We ran DFT-r2SCAN on Ru self-diffusion along the (21-31) twin boundary in hcp Ru (remark: this method missed its lab check) and found that its Ru vacancy formation energy is 1.42 eV and its Ru self-interstitial atom formation energy is 1.77 eV.